crystal  space group  system  functional  remark  result
SiC  F-43m, no. 216  O_Si at the ISF on the (111) plane, charge state 0  PBEsol on rescaled r²SCAN geometries (VASP)  not checked against measurements  E_seg at the site nearest the fault plane, negative for binding -0.029 eV
bare Pd(111)  -  ordered monolayer of the amine C4H11N (R-NH2 → RNH2*, R = butyl), 4.36 molecules per nm², 2 per cell  rev-vdW-DF2  this kind of calculation missed its lab check; r2SCAN+rVV10's magnetism here may be an artefact; such tilts were far too large  average angle between the molecular tails and the surface normal 49.5 degrees
solid Cr(C7H8)(C7H5N) (C7H8 has SMILES Cc1ccccc1, C7H5N has SMILES N#Cc1ccccc1)  -  molecular crystal, space group Pbca, 8 formula units per primitive cell  r²SCAN-D4//rev-vdW-DF2  the same calculation in rev-vdW-DF2 missed its lab check on differences between like compounds; melting and decomposition are ignored; this method overstates metal-organics' vapor pressures, on average over tenfold  log10 VP (Pa, 25 °C) -1.5; log10 VP (Pa, 75 °C) 1.0; log10 VP (Pa, 125 °C) 2.8; log10 VP (Pa, 175 °C) 4.2; sublimation point at 1 Torr 378 K
inward migration of oxygen at the stepped (10-15) surface of ruthenium  -  O coverage 4.9 nm⁻² (5 per cell), least strongly bound atom, lowest-energy adsorption site → lowest-energy subsurface site (depth ≤ 2.15 Å), others stay on the surface  RPBE + harmonic transition-state theory on rescaled rev-vdW-DF2 geometries and vibrations  not checked against measurements  log₁₀ rate constant (s⁻¹) at 200 °C -10.1; log₁₀ rate constant (s⁻¹) at 300 °C -6.1; log₁₀ rate constant (s⁻¹) at 400 °C -3.2
monoclinic HfO2  P21/c  Sc on Hf's site next to interstitial H, charge -1, spin 1/2, about C1 symmetry, nucleus: Sc with 7 O at 2.10 to 2.23 Å and 1 H at 2.38 Å, part of the defect, 4.14 Å from the atom with the most spin  DD-PBE0 on HSE06 geometries  not checked against measurements; this charge is never the stable one  C_Q(⁴⁵Sc) 5.40 MHz
amorphous HfO2 on amorphous In2O3  -  added N atom (bonded to 3 Hf at 2.12 to 2.24 Å and 1 In at 2.20 Å; at the interface) at an O vacancy with added N (charge -1; at the interface) in a stack  r²SCAN ΔSCF on HSE06 geometries  atoms' shifts narrowly missed their lab check; one small model of the interface  N 1s photoelectron binding energy E_b (from the a-In2O3 valence-band top, scale anchored to one experimental line) 393.26 eV
TiSi  Pnma  V migration by the vacancy mechanism, on Ti's site, paired with a vacancy of Ti, axes b < c < a  PBEsol on r²SCAN geometries  not checked against measurements  impurity–vacancy binding energy (positive if attractive) 0.17 eV
rutile GeO2  -  Cr_Ge defect, charge +1, spin 1/2, about D2h symmetry, nucleus: O with 3 Ge at 1.87 to 1.92 Å, 3.34 Å from the atom with the most spin, mean of 4 alike  PBEsol on HSE06 geometries  -  isotropic hyperfine parameter a for ¹⁷O -0.90 MHz; anisotropic ¹⁷O hyperfine coupling constant b (A∥ = a + 2b) -0.23 MHz; eQV_zz/h at the ¹⁷O nucleus 7.75 MHz; Voronoi atomic spin population ρ -0.001 electrons
molybdenite (MoS2)  P6_3/mmc, no. 194  C_S–Re_Mo, 2H polytype, at the measured lattice, charge -1, atom: Re with 1 C at 1.97 Å and 5 S at 2.40 to 2.41 Å, part of the defect  DFT (r2SCAN)  -  QTAIM atomic charge of Re in the ground state 1.06 e
InP  F-43m, no. 216  stretched along [100] with all other stress components relaxed to a constant 4 GPa hydrostatic pressure, stress and strain in excess of their hydrostatic values  DFT (r2SCAN)  past the first instability in r2SCAN  minimum acoustic wave modulus ρv_min² (25% strain in tension) -0.4 GPa
InGaZnO4 (amorphous, surface OH: 6.9 nm⁻²)  -  band of the Al-O stretch of O bonded to Al, In and Zn (mixed with the skeletal bend at Al bonded to Cl and three O; Zn-O stretch of O bonded to Al, In and Zn; the lower in wavenumber of 2 such; one mode per cell) at the reacting site after the step O-H* + O-AlCl2* → (O)2AlCl* + HCl (earlier: AlCl3 monomer binds at O-H and loses Cl as HCl), computational cell 1.2 nm² in area  DFT (PBEsol)  one small patch, and a learned potential made the glass; other bonds also changed, which the equation doesn't show; the product may have lower forms  mean length of the bonds involved in the stretch 1.807 Å
Ta  Im-3m, no. 229  Ir randomly substituted for Ta, 12.0 defects per 100 lattice sites  r²SCAN on PBEsol geometries  -  approximate Ta share of the projected DOS at the Fermi level 93 %; approximate Ir share of the projected DOS at the Fermi level 7 %
product complex of the gas-phase silylation Sc(Me-amd)Cp2 + SiH4 → Sc(Me-amd)(SiH3)Cp + CpH  -  singlet; Me-amd: N,N'-dimethylacetamidinate  PBE0-D3(BJ)//ωB97X-D3(BJ)  not checked against measurements  H(298 K) − ΣH(free reactants, 298 K) 136.1 kJ mol⁻¹
GaAs(110), with one OH on each top Ga and one H on each top As  -  Si atom (in SiH3; bonded to 3 H, and to O of the surface) of the adsorbed product of the step O-H* + SiH3(NiPr2) → O-SiH3* + HNiPr2, coverage 0.74 per nm²  PBEsol ΔSCF on r²SCAN+rVV10 geometries  its lab check passed, but had no case like this; the surface is metastable, as it has a lower form; the product may have lower forms  binding energy E_b of the silicon 2p3/2 level with respect to the vacuum level of the surface without adsorbates (calibrated to one measured line) 105.71 eV
gas-phase ligand exchange Rh(Me-amd)(CO)2 + Si2H6 → RhH(CO)2 + CH3NC(CH3)N(CH3)SiH2SiH3  -  Me-amd: N,N'-dimethylacetamidinate  ωB97X-D3(BJ)  -  activation entropy at 298 K and 1 bar relative to the separated reactants on the singlet surface -180.9 J/(mol K); zero-point energy correction to the activation enthalpy from separated reactants (singlet pathway) 7.6 kJ mol⁻¹
fcc Ir bicrystal with substitutional Th at its Σ5 (310)[001] symmetric tilt boundary  -  1 Th/(0.23 nm² GB), tension ⊥ GB, T = 0 K, fixed lateral cell, 44-site bicrystal, min. width 3.9 Å, GB–GB distance 14 Å, ε vs. clean bicrystal length, tension > 0  DFT (r2SCAN)  not fully relaxed  normal stress under 13.5% tensile strain 16.4 GPa; normal stress under 15% tensile strain 15.7 GPa; normal stress under 21% tensile strain 16.3 GPa
reaction Ni(acac)2* → Ni(acac)* + acac* on Al-terminated Ni2Al3(10-11)  -  acac: acetylacetonate  r²SCAN+rVV10//rev-vdW-DF2  the same calculation in rev-vdW-DF2 missed its lab check  E_TS − E_IS, with the adsorbed reactant as initial state 0.28 eV; TS energy vs. gas-phase reactant -5.43 eV
cubic Sc2O3  -  Zr_Sc–Zr_Sc, lowest-energy configuration for each charge state  DD-r²SCAN  not checked against measurements  lowest eigenvalue of the elastic dipole tensor in charge state 0 (positive for lattice expansion) 5.4 eV; intermediate eigenvalue of the elastic dipole tensor in charge state 0 (positive for lattice expansion) 6.6 eV; maximum eigenvalue of the elastic dipole tensor P_ij for q = 0 (positive = expansive) 9.3 eV
tetragonal (P42/nmc) Hf0.5Zr0.5O2 co-doped with 3.12 at.% La and 3.12 at.% P (cation basis)  -  0 GPa, Hf15Zr15LaPO64 quasirandom supercell, single configuration  r²SCAN+rVV10  the tetragonal cell is distorted, and is tetragonal only on average  effective coordination number of P 4.0; mean interatomic distance from P to its bonded neighbors 1.561 Å; effective coordination number of O 3.1; mean interatomic distance from O to its bonded neighbors 2.105 Å
amorphous GaZnO_x (Ga/Zn = 5/1)  -  Zn atom (bonded to 6 O at 2.05 to 2.42 Å), pristine, quenched model 6  r²SCAN with semicore states  such values missed their lab check; a learned potential made the glass  ⁶⁷Zn quadrupolar coupling constant C_Q 11.0 MHz
the reaction TiF4(g) + 2 Si2Cl6(g) + 6 H2(g) → TiSi2(s) + 2 SiF2(g) + 12 HCl(g)  -  -  CCSD(T) with measured sublimation enthalpies and rev-vdW-DF2's formation energy of the solid  -  298 K reaction enthalpy 9.85 eV
hydrogenated amorphous silicon, with 10% H (modelled as H12Si108)  -  reaction Si-H + NH3 → Si-NH2 + H2 of one molecule with one Si-H bond, at one 1.5 Å bond picked for a low transition state, with the attacked Si bonded to H at 1.50, Si at 2.35, Si at 2.36 and Si at 2.38 Å, and the leaving H to 1 Si  transition-state theory on r²SCAN+rVV10  not checked against measurements; a learned potential made the glass; other bonds change too; the highest of 2 saddles; includes the molecule's move from another atom, where it may react more easily; rough, as the saddle's unstable mode wasn't resolved; no tunnelling or back reaction  log10(A/s⁻¹) at 25 °C (ZPE term included in A) 12.5; log10 of the first-order rate constant in s⁻¹ at 400 °C for a molecule adjacent to the bond -2.4; log10(A/s⁻¹) at 400 °C (ZPE term included in A) 12.3; log10 of the first-order rate constant in s⁻¹ at 900 °C for a molecule adjacent to the bond 3.8; log10(A/s⁻¹) at 900 °C (ZPE term included in A) 12.2
amorphous In-Ga-Zn-O (In:Ga:Zn = 2:3:1)  -  In atom (bonded to 6 O; to 5 O without the defect; 2.89 Å from the defect) at interstitial H (charge -1; as a hydroxyl; nearest metals Ga at 2.3 Å, In at 2.8 Å, In at 2.8 Å, In at 2.9 Å and Ga at 2.9 Å)  DFT (r2SCAN)  not checked against measurements; a learned potential made the glass; metals trap two of the electrons, and in HSE06 such forms are almost never as stable as charge +1; includes a lasting rearrangement of the glass; without the cell's charged background, about 0.2 eV higher per unit of positive charge; with the core hole its sign may differ  initial-state contribution to the In 1s binding energy shift from the average over In atoms in the defect-free film 0.11 eV; change in the atom's initial-state In 1s binding energy on introducing the defect -0.08 eV
w-AlN  -  Zr_Al–v_N, charge 0, spin 1, about Cs symmetry, nucleus: N with 4 Al at 1.90 to 1.94 Å and 1 Zr at 2.86 Å, 2.86 Å from the atom with the most spin  r²SCAN on HSE06 geometries  -  C_Q(¹⁴N) 0.68 MHz; Voronoi atomic spin population ρ 0.057 electrons
Ge  Fd-3m, no. 227  ordered Sn-for-Ge substitution (1 per 16 Ge sites), neutral Ge15Sn supercell, space group R3m, uniaxial tension along [111], all other stress components relaxed  HSE06 on r²SCAN geometries  on a coarse k-mesh that may miss the band edges  E_g at the highest stress reached in r2SCAN (highest filled to lowest empty state, 0 if the impurity supplies carriers) 0.00 eV
a 5-atom Sb cluster on Pt(111)  -  lowest form found, unreacted with the surface  r²SCAN+rVV10  this method missed its lab check; a larger cell may hold a lower, longer shape; the program warned about an electronic state  E_b = [n E_adatom/slab − E_cluster/slab − (n − 1) E_slab]/n -0.48 eV; E_detach (one atom to an isolated adatom) -0.69 eV; E_b = (E_slab + n E_atom − E_cluster/slab)/n 4.56 eV; dissociation energy into adsorbed 3-atom and 2-atom clusters -0.90 eV
layered hexagonal (held flat) GaN with Zn on 8.33% of the cation sites and Ti on 8.33% of the cation sites  -  clamped to the wurtzite phase's (0001) plane at +2% biaxial strain, one quasi-random Ga40Zn4Ti4N48 cell  DFT (PBEsol)  not checked against measurements  unit-cell parameter a 3.263 Å; c lattice parameter 4.813 Å
the gas-phase dissociation CoCp(CO)(NMe3) → CoCp(NMe3) + CO  -  -  PBE0-D3(BJ)//ωB97X-D3(BJ)  not checked against measurements; a ground state's spin is unsure  bond dissociation energy at 0 K 1.33 eV
Ir30Ta45N25 in the amorphous state  -  liquid-quenched  r²SCAN on PBEsol geometries  a learned potential made the glass  approximate Ir contribution to the projected density of states at the Fermi level 38 %; approximate Ta contribution to the projected density of states at the Fermi level 58 %; approximate N contribution to the projected density of states at the Fermi level 4 %
N dangling bond (backed by two Si) near the interface of SiO2 on Si3N4 (model 2)  -  1.6 angstroms inside the Si3N4 (amorphous) from interface 2  DFT (r2SCAN)  one site in one model; one charge is only metastable; the same calculation in HSE06 missed its lab check  (+1/0) charge transition level above the a-Si3N4 VBM -1.33 eV
hexagonal GaN  -  Mn_Ga–P_N, charge +1, spin 3/2, about Cs symmetry, nucleus: Ga with 3 N at 1.92 to 1.93 Å and 1 P at 2.25 Å, 3.72 Å from the atom with the most spin, mean of 2 alike  PBEsol on HSE06 geometries  -  ⁶⁹Ga quadrupole coupling constant 11.3 MHz; Voronoi atomic spin population ρ 0.014 electrons
Al(CH3)3 on Mo(110) with 8.0 preadsorbed Cl atoms per nm²  -  slab area 1.12 × 10⁻¹⁴ cm² per cell  rev-vdW-DF2  -  q_ads (Bader) 0.01 e; Δφ on adsorption 0.25 eV; maximum harmonic vibrational wavenumber of the adsorbate 3005 cm^-1